First-principles data

Within DD-PBE0 on HSE06 geometries, a pair made of a molybdenum-for-indium substitution and interstitial oxygen in bixbyite In2O3 (Ia-3) (charge state 0, total spin 1/2, In site with CN = 6 (avg. In–O 2.19 Å), point group ≈ C1) is found to have a total spin-up minus spin-down population of the In atoms of 0.04 electrons, a total spin-up minus spin-down population of the Mo atoms of 0.83 electrons and a total spin-up minus spin-down population of the O atoms of 0.13 electrons.